- regular Si-O bond near the interface of amorphous-SiO2-supported orthorhombic Hf0.5Zr0.5O2(100), 0.6 Å into the amorphous SiO2 from interface 1, total charge 0, reaction: Si-O + HCl → Si-Cl + H-O: DFT (r2SCAN) (remark: one path at one site in one model; not checked against measurements) EIS − E(site⁰) − E(HCl, gas) -0.23 eV, ETS − E(site⁰) − E(HCl, gas) 2.75 eV, FS energy referenced to the separated reactants, neutral site and gas-phase HCl 0.74 eV